Formula & Symmetry & Theory & Average distance from the Te site to the atoms in its nearest-neighbour shell [angstrom] \\
\hline
C$_{16}$H$_{8}$F$_{2}$N$_{2}$Te$_{2}$ & P2$_{1}$/c & rVV10 & 2.123 \\